Relaxed structures from a DFT study of Hf on Si's site next to interstitial O in Si3N4 (P63/m)

They can include metastable forms and reference structures, such as a clean host or a free molecule. Learned potentials proposed many of the starting structures, and made any amorphous part.

A periodic cell (HfN96OSi71, charge -2), relaxed in HSE06:
169
Lattice="0 -13.173 0 11.4082 -6.5865 0 -3.8027 6.5865 11.6245" pbc="T T T"
N 8.581 -15.231 0.733
Si 5.387 -14.724 0.726
Si 10.119 -14.353 0.739
N 5.216 -13 0.726
N 1.369 -11.256 0.718
N 8.957 -11.217 0.735
Si 7.365 -10.469 0.73
Si -0.186 -10.431 0.726
N 4.799 -9.214 0.727
N -0.027 -8.805 0.733
N 7.579 -8.794 0.726
Si 9.124 -8.112 0.728
Si 2.474 -7.639 0.726
Hf 5.831 -7.472 0.726
O 3.881 -6.834 0.726
N 8.969 -6.37 0.729
N 1.356 -6.316 0.725
N 5.282 -4.578 0.727
Si 3.627 -3.979 0.724
N 0.999 -2.195 0.721
N 3.805 -2.241 0.722
Si 2.415 -1.208 0.715
N 10.413 -17.616 2.179
Si 7.842 -15.78 2.175
N 6.217 -15.155 2.193
N 2.363 -13.429 2.156
N 10.018 -13.366 2.196
Si 5.197 -12.066 2.192
Si 2.174 -11.708 2.166
Si 9.797 -11.661 2.179
N 6.589 -11.036 2.198
Si 4.019 -9.418 2.224
N 2.513 -8.566 2.208
N 10.017 -8.533 2.178
Si 1.356 -5.398 2.177
Si 8.998 -5.419 2.183
N -0.026 -4.371 2.187
N 2.791 -4.404 2.191
N 7.664 -4.315 2.201
Si 0.178 -2.663 2.172
N 3.773 -11.107 2.273
Si 6.075 -4.942 2.266
N 6.297 -6.609 2.472
N 8.631 -15.31 3.646
Si 5.388 -14.713 3.647
Si 10.056 -14.316 3.629
N 1.364 -11.217 3.621
N 8.973 -11.2 3.641
Si -0.214 -10.497 3.615
Si 7.386 -10.497 3.639
N 4.876 -8.815 3.647
Si 1.605 -8.112 3.587
Si 9.194 -8.098 3.637
N 1.406 -6.378 3.617
N 9.029 -6.375 3.645
Si 3.58 -3.892 3.644
N 1.002 -2.184 3.627
N 3.785 -2.183 3.639
Si 2.401 -1.164 3.611
N 5.235 -12.993 3.657
N 0.014 -8.785 3.658
N 7.61 -8.781 3.674
Si 6.245 -7.722 3.729
N 5.189 -4.506 3.692
N 2.382 -0.202 5.047
Si 5.187 -12.024 5.093
Si 2.211 -11.648 5.063
N 3.806 -10.981 5.105
N 6.589 -11.005 5.099
Si 4.027 -9.262 5.094
N 2.442 -8.551 5.069
N -1.398 -6.788 5.094
Si 1.378 -5.443 5.074
Si 8.992 -5.431 5.089
Si -1.596 -5.067 5.085
Si 6.012 -5.055 5.119
N -0.003 -4.4 5.079
N 2.778 -4.416 5.091
N 7.61 -4.39 5.097
Si 0.199 -2.687 5.077
Si 7.825 -2.672 5.083
N -1.377 -1.971 5.093
N 6.235 -1.977 5.099
N -1.024 2.186 5.081
N 6.172 -6.783 5.178
N 8.628 -15.348 6.541
N 5.213 -12.972 6.545
N 1.373 -11.189 6.509
N 8.98 -11.2 6.54
Si -0.214 -10.493 6.526
Si 7.394 -10.495 6.547
N 0.004 -8.779 6.542
Si 1.601 -8.114 6.52
Si -1.376 -7.739 6.537
N 1.413 -6.388 6.528
N 9.023 -6.383 6.544
Si 3.587 -3.912 6.543
N 1.018 -2.189 6.517
N 3.797 -2.195 6.518
Si 5.392 -1.524 6.542
Si 2.411 -1.158 6.483
N 4.827 -8.771 6.559
N 7.607 -8.78 6.557
Si 9.202 -8.11 6.554
Si 6.224 -7.743 6.597
N 5.176 -4.603 6.568
N 2.363 -0.198 7.899
Si 5.189 -12.017 7.997
N 3.805 -10.981 7.996
N 6.584 -10.991 7.995
Si 4.02 -9.263 8.008
N 2.433 -8.565 7.976
N -1.415 -6.791 7.989
N 6.208 -6.784 8.028
Si 1.383 -5.441 7.983
Si -1.591 -5.065 7.992
Si 6.011 -5.064 8.016
N 0.003 -4.396 7.967
N 2.783 -4.419 7.988
N 7.606 -4.394 7.991
Si 0.221 -2.677 7.985
Si 7.811 -2.68 7.987
N -1.363 -1.965 8.005
N 6.231 -1.97 7.991
Si -2.422 1.147 7.999
Si 2.207 1.532 7.961
N -1.024 2.176 7.98
Si 2.441 -1.136 9.349
N -0.017 -8.769 9.426
N 7.62 -8.787 9.434
N 4.828 -8.728 9.446
Si 1.586 -8.127 9.426
Si -1.399 -7.748 9.436
N 1.431 -6.408 9.42
N -2.437 -4.635 9.437
Si 3.583 -3.91 9.448
N 1.072 -2.229 9.43
N 3.807 -2.194 9.402
Si 5.391 -1.511 9.447
N 5.227 0.211 9.439
N 1.384 2.08 9.387
Si -0.223 2.696 9.428
N -2.799 4.407 9.438
Si 7.393 -10.499 9.46
Si 6.253 -7.733 9.481
N 5.171 -4.608 9.456
Si -2.198 -1.525 9.489
N -2.395 0.21 9.456
N 2.493 -0.023 10.605
N -0.029 -4.52 10.801
Si 2.272 1.644 10.813
Si 5.196 -12.005 10.9
N 6.612 -11.03 10.897
N 3.861 -10.902 10.888
Si 4.038 -9.195 10.915
N 2.414 -8.568 10.885
N -1.439 -6.842 10.896
N 6.215 -6.778 10.909
Si 1.394 -5.48 10.885
Si -1.629 -5.123 10.895
Si 5.995 -5.073 10.916
N 2.786 -4.45 10.886
N 7.581 -4.37 10.887
Si 0.216 -2.831 10.854
Si 7.786 -2.662 10.895
N -1.29 -1.98 10.867
N 6.215 -1.946 10.903
Si -2.446 1.189 10.897
N -1.012 2.184 10.882

A periodic cell (HfN96OSi71, charge -1, net moment 1 μB), relaxed in HSE06:
169
Lattice="0 -13.173 0 11.4082 -6.5865 0 -3.8027 6.5865 11.6245" pbc="T T T"
N 1.091 -2.611 0.601
N 8.639 -15.371 0.722
Si 5.419 -14.724 0.726
Si 10.033 -14.341 0.726
N 5.133 -12.983 0.724
N 1.429 -11.233 0.746
N 8.977 -11.217 0.708
Si -0.179 -10.532 0.737
Si 7.396 -10.509 0.723
N 0.009 -8.803 0.728
N 7.598 -8.795 0.707
N 4.819 -8.692 0.728
Si 1.583 -8.09 0.732
Si 9.204 -8.141 0.738
Si 6.252 -7.728 0.736
N 1.383 -6.371 0.733
N 9.017 -6.407 0.728
N 5.199 -4.691 0.733
Si 3.618 -3.965 0.731
N 3.91 -2.303 0.73
Hf 2.356 -14.137 0.782
O 0.424 -0.855 1.449
Si 0.195 -2.493 2.129
N 10.405 -17.594 2.189
Si 7.833 -15.863 2.173
N 6.266 -15.129 2.185
N 10.001 -13.359 2.154
Si 5.155 -12.014 2.19
Si 9.842 -11.607 2.172
N 6.583 -11.012 2.168
N 3.849 -10.882 2.183
Si 4.028 -9.186 2.181
N 9.886 -8.725 2.211
N 2.423 -8.533 2.183
N 6.233 -6.799 2.2
Si 9.007 -5.457 2.181
Si 1.349 -5.386 2.186
Si 6.034 -5.081 2.188
N 2.81 -4.447 2.189
N 7.627 -4.405 2.181
N -0.002 -4.333 2.223
Si 2.269 -11.541 2.281
N 2.67 -13.162 2.522
N 8.638 -15.354 3.619
Si 5.408 -14.685 3.631
Si 10.021 -14.302 3.602
N 5.271 -12.957 3.647
N 8.959 -11.218 3.626
Si -0.223 -10.469 3.647
Si 7.382 -10.514 3.627
N -0.013 -8.757 3.624
N 4.806 -8.712 3.647
Si 1.582 -8.086 3.635
Si 9.165 -8.148 3.642
N 1.395 -6.368 3.633
N 9.027 -6.407 3.634
N 5.188 -4.613 3.631
Si 3.596 -3.907 3.631
N 1.377 -11.106 3.695
N 7.569 -8.798 3.671
Si 6.227 -7.734 3.654
N 3.816 -2.189 3.673
N 1.047 -2.143 3.66
Si 2.454 -1.109 3.759
Si 5.188 -12.016 5.093
Si 2.209 -11.635 5.126
N 3.806 -10.971 5.089
N 6.576 -10.987 5.091
Si 4.007 -9.251 5.084
N 2.424 -8.543 5.087
N -1.418 -6.778 5.051
N 6.203 -6.781 5.1
Si 1.375 -5.425 5.083
Si 8.991 -5.445 5.079
Si -1.596 -5.052 5.067
Si 6.016 -5.059 5.085
N -0.002 -4.385 5.101
N 2.786 -4.413 5.086
N 7.611 -4.398 5.07
Si 0.221 -2.669 5.081
Si 7.82 -2.683 5.061
N -1.381 -1.986 5.092
N 6.236 -1.977 5.085
N -1.024 2.177 5.093
N 2.389 -0.181 5.207
N 8.628 -15.358 6.503
N 5.219 -12.972 6.543
N 8.973 -11.187 6.517
Si -0.217 -10.492 6.547
Si 7.389 -10.49 6.534
N -0.008 -8.776 6.523
N 4.818 -8.758 6.537
Si 1.586 -8.102 6.537
Si 9.201 -8.114 6.54
Si -1.39 -7.737 6.482
Si 6.223 -7.738 6.543
N 1.405 -6.379 6.537
N 9.022 -6.387 6.535
N 5.173 -4.611 6.534
Si 3.585 -3.91 6.538
Si 5.391 -1.525 6.533
N 1.373 -11.18 6.574
N 7.603 -8.776 6.553
N 1.015 -2.181 6.559
N 3.797 -2.195 6.559
Si 2.413 -1.157 6.604
N -1.438 -6.781 7.905
Si 7.816 -2.685 7.947
Si 5.184 -12.025 7.995
N 3.804 -10.983 7.992
N 6.579 -10.995 7.988
Si 4.01 -9.267 7.985
N 2.426 -8.555 7.989
N 6.186 -6.791 7.991
Si 1.375 -5.434 7.989
Si -1.601 -5.053 7.964
Si 6.008 -5.067 7.983
N -0.004 -4.395 8.001
N 2.773 -4.409 7.988
N 7.602 -4.4 7.955
Si 0.208 -2.679 8.002
N -1.374 -1.975 7.994
N 6.229 -1.982 7.98
N 2.398 -0.199 8.036
Si -2.421 1.148 7.986
Si 2.21 1.525 8.015
N -1.019 2.172 7.997
Si -1.392 -7.727 9.346
Si 7.379 -10.478 9.435
N -0.008 -8.777 9.425
N 4.828 -8.782 9.431
N 7.592 -8.769 9.447
Si 1.59 -8.105 9.445
Si 6.213 -7.744 9.438
N 1.413 -6.379 9.441
N 5.156 -4.639 9.431
N -2.424 -4.51 9.395
Si 3.582 -3.923 9.443
N 3.807 -2.209 9.444
Si -2.217 -1.531 9.441
Si 5.401 -1.535 9.442
N -2.386 0.188 9.428
N 5.225 0.193 9.445
N -2.783 4.387 9.389
N 1.021 -2.158 9.45
Si 2.437 -1.159 9.467
N 1.385 1.984 9.465
Si -0.211 2.673 9.453
N -1.391 -6.639 10.632
Si -1.574 -4.968 10.829
N 7.571 -4.48 10.787
Si 7.787 -2.779 10.805
Si 5.203 -12.038 10.906
N 3.825 -10.987 10.896
N 6.614 -11.02 10.902
Si 4.03 -9.271 10.891
N 2.461 -8.54 10.886
N 6.164 -6.825 10.894
Si 1.364 -5.428 10.894
Si 5.982 -5.109 10.881
N 2.781 -4.428 10.898
N 0.024 -4.337 10.899
Si 0.222 -2.63 10.909
N -1.38 -1.961 10.904
N 6.237 -2.004 10.888
N 2.432 -0.208 10.903
Si -2.422 1.129 10.885
Si 2.233 1.509 10.905
N -1 2.122 10.891

A periodic cell (HfN96OSi71), relaxed in HSE06:
169
Lattice="0 -13.173 0 11.4082 -6.5865 0 -3.8027 6.5865 11.6245" pbc="T T T"
N 8.641 -15.378 0.717
Si 5.436 -14.742 0.722
Si 10.037 -14.359 0.712
Hf 2.507 -14.065 0.725
N 5.07 -13.003 0.725
N 1.433 -11.231 0.727
N 8.982 -11.218 0.716
Si -0.181 -10.54 0.726
Si 7.397 -10.511 0.723
N 0.013 -8.814 0.723
N 7.618 -8.8 0.731
N 4.831 -8.693 0.736
Si 1.59 -8.115 0.73
Si 9.218 -8.129 0.727
Si 6.266 -7.732 0.741
N 1.405 -6.392 0.728
N 9.017 -6.404 0.727
N 5.202 -4.721 0.736
Si 3.639 -3.991 0.73
N 3.928 -2.336 0.723
N 0.83 -2.231 0.727
O 0.485 -0.815 0.725
N 10.413 -17.607 2.184
Si 7.837 -15.866 2.174
N 6.271 -15.127 2.184
N 9.99 -13.397 2.151
Si 5.155 -12.015 2.188
Si 9.803 -11.68 2.166
N 6.587 -11.027 2.164
N 3.842 -10.898 2.185
Si 4.037 -9.199 2.184
N 2.427 -8.551 2.184
N 9.987 -8.622 2.213
N 6.247 -6.805 2.206
Si 1.391 -5.454 2.187
Si 9.005 -5.454 2.18
Si 6.04 -5.092 2.193
N -0.004 -4.435 2.2
N 2.785 -4.426 2.181
N 7.625 -4.406 2.181
Si 2.246 -11.525 2.274
Si 0.144 -2.735 2.269
N 2.551 -13.172 2.503
N 8.636 -15.368 3.625
Si 5.403 -14.687 3.628
Si 10.018 -14.325 3.606
N 5.241 -12.962 3.639
N 8.973 -11.216 3.613
Si -0.229 -10.475 3.649
Si 7.387 -10.516 3.623
N -0.012 -8.765 3.622
N 4.821 -8.729 3.647
Si 1.587 -8.113 3.641
N 1.414 -6.389 3.641
N 9.021 -6.395 3.64
N 5.18 -4.618 3.627
Si 3.594 -3.906 3.631
N 1.375 -11.093 3.698
N 7.597 -8.802 3.654
Si 9.18 -8.122 3.653
Si 6.239 -7.743 3.654
N 1.021 -2.161 3.654
N 3.802 -2.186 3.651
Si 2.436 -1.118 3.746
N -1.419 -6.783 5.041
Si 5.185 -12.018 5.088
Si 2.205 -11.636 5.126
N 3.804 -10.977 5.09
N 6.581 -10.994 5.081
Si 4.013 -9.258 5.087
N 2.429 -8.553 5.09
N 6.205 -6.787 5.097
Si 1.382 -5.431 5.085
Si 8.984 -5.438 5.089
Si -1.595 -5.059 5.065
Si 6.01 -5.065 5.086
N 0.001 -4.386 5.085
N 2.784 -4.407 5.083
N 7.602 -4.399 5.079
Si 0.213 -2.669 5.115
Si 7.813 -2.687 5.069
N -1.376 -1.974 5.101
N 6.231 -1.976 5.079
N -1.028 2.177 5.097
N 2.366 -0.19 5.19
N 8.624 -15.358 6.511
N 5.215 -12.971 6.537
N 8.977 -11.182 6.506
Si -0.218 -10.491 6.549
Si 7.389 -10.49 6.528
N -0.006 -8.776 6.519
N 4.823 -8.762 6.538
N 7.602 -8.776 6.548
Si 1.589 -8.106 6.537
Si -1.39 -7.741 6.473
Si 6.223 -7.738 6.543
N 1.408 -6.38 6.535
N 9.016 -6.381 6.544
N 5.174 -4.611 6.536
Si 3.588 -3.907 6.539
N 3.798 -2.192 6.549
Si 5.392 -1.522 6.529
N 1.369 -11.184 6.575
Si 9.196 -8.106 6.55
N 1.02 -2.183 6.568
Si 2.416 -1.154 6.6
N -1.439 -6.778 7.884
Si 5.182 -12.024 7.99
N 3.802 -10.981 7.995
N 6.578 -10.995 7.98
Si 4.014 -9.266 7.985
N 2.43 -8.557 7.987
N 6.19 -6.785 7.989
Si 1.382 -5.433 7.986
Si -1.6 -5.051 7.955
Si 6.012 -5.062 7.986
N -0.001 -4.394 7.998
N 2.78 -4.411 7.987
N 7.605 -4.387 7.987
Si 0.207 -2.677 8.012
Si 7.817 -2.67 7.965
N -1.373 -1.967 7.998
N 6.227 -1.979 7.978
N 2.402 -0.196 8.031
Si -2.421 1.156 7.994
Si 2.209 1.527 8.016
N -1.022 2.182 8.004
Si -1.366 -7.705 9.329
Si 7.376 -10.473 9.427
N 0 -8.772 9.421
N 4.833 -8.777 9.432
N 7.593 -8.764 9.446
Si 1.602 -8.1 9.44
Si 6.216 -7.736 9.436
N 1.438 -6.376 9.434
N 5.17 -4.635 9.44
N -2.428 -4.507 9.382
Si 3.585 -3.933 9.446
N 3.793 -2.218 9.435
Si -2.217 -1.526 9.444
Si 5.377 -1.536 9.426
N -2.39 0.198 9.439
N 5.219 0.191 9.439
N -2.783 4.426 9.425
N 1.018 -2.147 9.45
Si 2.435 -1.159 9.461
N 1.378 1.974 9.472
Si -0.209 2.682 9.456
N -1.251 -6.585 10.572
Si -1.557 -4.939 10.805
Si 7.749 -2.734 10.81
Si 5.202 -12.04 10.898
N 3.823 -10.991 10.894
N 6.61 -11.019 10.892
Si 4.035 -9.278 10.885
N 2.469 -8.539 10.883
N 6.188 -6.811 10.896
Si 1.352 -5.429 10.886
Si 6 -5.094 10.89
N 2.785 -4.443 10.906
N 7.601 -4.434 10.872
N 0.038 -4.313 10.902
Si 0.233 -2.614 10.912
N -1.376 -1.964 10.901
N 6.183 -2.037 10.866
N 2.444 -0.218 10.904
Si -2.413 1.133 10.893
Si 2.238 1.496 10.903
N -1.019 2.161 10.905

A periodic cell (HfN96OSi71), relaxed in HSE06:
169
Lattice="0 -13.173 0 11.4082 -6.5865 0 -3.8027 6.5865 11.6245" pbc="T T T"
N 8.641 -15.379 0.721
Si 5.436 -14.742 0.725
Si 10.037 -14.36 0.716
Hf 2.508 -14.066 0.729
N 5.07 -13.004 0.728
N 1.433 -11.232 0.731
N 8.982 -11.219 0.72
Si -0.181 -10.541 0.729
Si 7.397 -10.511 0.726
N 0.013 -8.815 0.726
N 7.618 -8.8 0.735
N 4.831 -8.694 0.739
Si 1.59 -8.115 0.733
Si 9.218 -8.13 0.731
Si 6.266 -7.733 0.745
N 1.406 -6.392 0.731
N 9.017 -6.405 0.73
N 5.202 -4.722 0.739
Si 3.639 -3.992 0.734
N 3.929 -2.338 0.727
N 0.831 -2.232 0.731
O 0.486 -0.816 0.728
N 10.413 -17.608 2.188
Si 7.837 -15.867 2.177
N 6.271 -15.127 2.188
N 9.99 -13.398 2.155
Si 5.155 -12.016 2.192
Si 9.803 -11.681 2.17
N 6.587 -11.028 2.167
N 3.842 -10.899 2.188
Si 4.037 -9.199 2.187
N 2.428 -8.551 2.187
N 9.987 -8.623 2.217
N 6.247 -6.806 2.209
Si 1.391 -5.455 2.19
Si 9.005 -5.454 2.183
Si 6.04 -5.093 2.197
N -0.003 -4.435 2.204
N 2.785 -4.427 2.184
N 7.625 -4.406 2.184
Si 2.246 -11.525 2.278
Si 0.144 -2.735 2.272
N 2.551 -13.173 2.506
N 8.636 -15.368 3.629
Si 5.403 -14.687 3.631
Si 10.018 -14.326 3.61
N 5.241 -12.963 3.643
N 8.973 -11.217 3.617
Si 7.387 -10.517 3.626
N -0.012 -8.766 3.626
Si 1.587 -8.114 3.644
N 1.414 -6.39 3.644
N 9.021 -6.396 3.643
N 5.181 -4.619 3.631
Si 3.594 -3.907 3.634
N 1.376 -11.094 3.702
Si -0.229 -10.475 3.653
N 7.597 -8.803 3.658
N 4.821 -8.73 3.651
Si 9.181 -8.123 3.657
Si 6.239 -7.744 3.658
N 1.021 -2.161 3.657
N 3.803 -2.187 3.654
Si 2.436 -1.119 3.749
N -1.419 -6.783 5.044
Si 5.185 -12.019 5.092
Si 2.205 -11.636 5.129
N 3.804 -10.977 5.093
N 6.581 -10.995 5.084
Si 4.013 -9.259 5.091
N 2.429 -8.554 5.094
N 6.205 -6.787 5.101
Si 1.383 -5.431 5.089
Si 8.984 -5.439 5.092
Si -1.595 -5.06 5.068
Si 6.01 -5.066 5.089
N 0.001 -4.387 5.088
N 2.784 -4.407 5.087
N 7.602 -4.4 5.083
Si 0.213 -2.67 5.118
Si 7.813 -2.687 5.073
N -1.376 -1.975 5.105
N 6.231 -1.977 5.082
N -1.028 2.176 5.1
N 2.366 -0.191 5.194
N 8.624 -15.359 6.515
N 5.216 -12.972 6.541
N 8.977 -11.183 6.51
Si 7.389 -10.491 6.532
N -0.006 -8.777 6.522
N 4.823 -8.762 6.541
Si 1.589 -8.107 6.541
Si -1.39 -7.741 6.477
Si 6.223 -7.739 6.547
N 1.408 -6.381 6.538
N 9.016 -6.381 6.548
N 5.174 -4.612 6.539
Si 3.588 -3.908 6.542
Si 5.392 -1.523 6.532
N 1.37 -11.185 6.578
Si -0.217 -10.492 6.552
N 7.603 -8.777 6.551
Si 9.196 -8.107 6.554
N 1.02 -2.184 6.571
N 3.798 -2.193 6.552
Si 2.416 -1.155 6.604
N -1.439 -6.779 7.888
Si 5.182 -12.025 7.993
N 3.802 -10.982 7.998
N 6.578 -10.995 7.984
Si 4.014 -9.267 7.988
N 2.43 -8.558 7.99
N 6.191 -6.786 7.993
Si 1.382 -5.433 7.989
Si -1.6 -5.052 7.959
Si 6.012 -5.063 7.989
N -0.001 -4.395 8.001
N 2.78 -4.412 7.991
N 7.606 -4.388 7.991
Si 0.207 -2.678 8.015
Si 7.818 -2.671 7.968
N -1.373 -1.968 8.001
N 6.227 -1.98 7.981
N 2.402 -0.197 8.035
Si -2.421 1.156 7.998
Si 2.209 1.526 8.02
N -1.022 2.182 8.007
Si -1.366 -7.706 9.333
Si 7.376 -10.474 9.431
N 0 -8.772 9.425
N 4.834 -8.778 9.435
N 7.593 -8.765 9.45
Si 1.602 -8.101 9.443
Si 6.217 -7.737 9.439
N 1.439 -6.377 9.437
N 5.171 -4.635 9.444
N -2.428 -4.508 9.386
Si 3.585 -3.933 9.45
N 3.793 -2.218 9.439
Si -2.216 -1.527 9.448
Si 5.377 -1.537 9.429
N -2.39 0.197 9.443
N 5.22 0.19 9.442
N -2.782 4.425 9.428
N 1.018 -2.148 9.454
Si 2.436 -1.159 9.465
N 1.378 1.973 9.475
Si -0.209 2.681 9.459
N -1.251 -6.586 10.576
Si -1.557 -4.939 10.809
Si 7.75 -2.735 10.814
Si 5.202 -12.041 10.902
N 3.823 -10.992 10.897
N 6.61 -11.02 10.896
Si 4.036 -9.279 10.889
N 2.47 -8.54 10.887
N 6.188 -6.812 10.899
Si 1.352 -5.43 10.889
Si 6 -5.095 10.894
N 2.785 -4.443 10.909
N 7.602 -4.435 10.876
N 0.038 -4.314 10.905
Si 0.233 -2.614 10.916
N -1.375 -1.965 10.905
N 6.183 -2.038 10.869
N 2.444 -0.219 10.907
Si -2.413 1.132 10.897
Si 2.238 1.495 10.907
N -1.019 2.16 10.908

A periodic cell (HfN96OSi71, charge -1, net moment 1 μB), relaxed in HSE06:
169
Lattice="0 -13.173 0 11.4082 -6.5865 0 -3.8027 6.5865 11.6245" pbc="T T T"
N 8.56 -15.238 0.731
Si 5.383 -14.723 0.724
Si 10.015 -14.301 0.738
N 5.216 -12.999 0.726
N 1.373 -11.257 0.717
N 8.959 -11.228 0.734
Si -0.199 -10.54 0.724
Si 7.367 -10.479 0.73
N 4.807 -9.202 0.726
N -0.071 -8.82 0.733
N 7.598 -8.808 0.729
Si 9.139 -8.121 0.73
Si 2.552 -7.595 0.725
Hf 5.884 -7.489 0.727
O 3.939 -6.793 0.726
N 8.968 -6.376 0.729
N 1.374 -6.326 0.724
N 5.289 -4.556 0.727
Si 3.63 -3.973 0.724
N 1.001 -2.196 0.722
N 3.803 -2.237 0.719
Si 2.415 -1.208 0.714
N 10.404 -17.617 2.177
Si 7.822 -15.786 2.184
N 6.212 -15.15 2.193
N 2.36 -13.428 2.156
N 10.012 -13.367 2.193
Si 5.2 -12.067 2.192
Si 2.186 -11.713 2.172
Si 9.801 -11.647 2.18
N 6.591 -11.037 2.199
Si 4.028 -9.415 2.221
N 2.524 -8.551 2.189
N 10.022 -8.537 2.182
Si 1.364 -5.396 2.175
Si 8.976 -5.431 2.186
N -0.021 -4.375 2.183
N 2.793 -4.402 2.189
N 7.66 -4.317 2.199
Si 0.185 -2.664 2.174
N 3.776 -11.102 2.266
Si 6.067 -4.944 2.264
N 6.312 -6.608 2.473
N 8.629 -15.315 3.644
Si 10.045 -14.319 3.63
N 1.367 -11.218 3.619
N 8.974 -11.203 3.64
Si -0.208 -10.508 3.616
Si 7.385 -10.497 3.64
N 0.015 -8.787 3.554
N 4.876 -8.811 3.645
Si 1.62 -8.101 3.572
Si 9.197 -8.102 3.642
N 1.403 -6.376 3.614
N 9.037 -6.376 3.646
Si 3.58 -3.892 3.645
N 1.002 -2.186 3.63
N 3.784 -2.183 3.638
Si 2.4 -1.166 3.613
Si 5.384 -14.71 3.65
N 5.233 -12.991 3.657
N 7.612 -8.782 3.68
Si 6.247 -7.721 3.731
N 5.187 -4.51 3.692
N 2.381 -0.203 5.047
Si 5.188 -12.023 5.094
Si 2.213 -11.651 5.066
N 3.806 -10.98 5.102
N 6.589 -11.001 5.101
Si 4.025 -9.262 5.089
N 2.434 -8.554 5.057
N -1.392 -6.792 5.087
Si 1.379 -5.44 5.074
Si 8.992 -5.431 5.09
Si -1.594 -5.068 5.083
Si 6.012 -5.056 5.119
N -0.003 -4.401 5.078
N 2.779 -4.415 5.09
N 7.61 -4.391 5.095
Si 0.199 -2.687 5.081
Si 7.82 -2.673 5.087
N -1.379 -1.975 5.1
N 6.234 -1.977 5.098
N -1.023 2.193 5.075
N 6.177 -6.785 5.18
N 8.628 -15.349 6.539
N 5.217 -12.97 6.547
N 1.373 -11.19 6.509
N 8.979 -11.205 6.538
Si -0.211 -10.494 6.525
Si 7.395 -10.497 6.548
N 0.004 -8.78 6.511
Si 1.601 -8.111 6.512
Si -1.378 -7.741 6.535
N 1.412 -6.388 6.526
N 9.028 -6.382 6.544
Si 3.588 -3.912 6.543
N 1.015 -2.187 6.521
N 3.797 -2.195 6.518
Si 5.391 -1.523 6.543
Si 2.41 -1.159 6.484
N 4.823 -8.768 6.555
N 7.608 -8.781 6.586
Si 9.203 -8.109 6.561
Si 6.222 -7.744 6.596
N 5.176 -4.608 6.569
N 2.365 -0.198 7.899
Si 5.188 -12.017 7.996
N 3.805 -10.981 7.997
N 6.584 -10.984 8
Si 4.014 -9.264 8
N 2.429 -8.565 7.97
N -1.415 -6.793 7.985
N 6.215 -6.789 8.033
Si 1.384 -5.44 7.981
Si -1.588 -5.068 7.987
Si 6.013 -5.064 8.015
N 0.002 -4.396 7.969
N 2.783 -4.419 7.988
N 7.607 -4.396 7.992
Si 0.221 -2.678 7.988
Si 7.811 -2.68 7.986
N -1.371 -1.97 8.017
N 6.231 -1.972 7.991
Si -2.421 1.15 7.997
Si 2.206 1.53 7.961
N -1.023 2.179 7.977
Si 2.443 -1.135 9.348
N -0.018 -8.768 9.417
N 4.825 -8.731 9.444
Si 1.582 -8.124 9.419
Si -1.4 -7.75 9.432
N 1.428 -6.406 9.418
N -2.435 -4.637 9.438
Si 3.582 -3.911 9.446
N 1.073 -2.226 9.431
N 3.809 -2.195 9.405
Si 5.394 -1.516 9.446
N 5.233 0.21 9.439
N 1.383 2.077 9.387
Si -0.223 2.697 9.426
N -2.797 4.404 9.437
Si 7.399 -10.51 9.457
N 7.621 -8.789 9.537
Si 6.242 -7.735 9.477
N 5.172 -4.612 9.456
Si -2.183 -1.515 9.503
N -2.396 0.212 9.457
N 2.508 -0.022 10.605
N -0.026 -4.515 10.806
Si 2.263 1.642 10.815
Si 5.173 -12.017 10.897
N 6.602 -11.032 10.898
N 3.856 -10.904 10.888
Si 4.019 -9.201 10.902
N 2.408 -8.564 10.879
N -1.44 -6.843 10.895
N 6.21 -6.78 10.91
Si 1.397 -5.481 10.884
Si -1.616 -5.128 10.887
Si 5.999 -5.059 10.913
N 2.788 -4.451 10.887
N 7.585 -4.375 10.89
Si 0.226 -2.828 10.855
Si 7.792 -2.663 10.894
N -1.278 -1.964 10.886
N 6.221 -1.95 10.902
Si -2.438 1.191 10.897
N -1.01 2.186 10.881
